| crystal | symmetry | method | magnetic moment [μB per atom] |
|---|---|---|---|
| triclinic Li10Fe9O19 | P-1 | r²SCAN+U | 0.1 |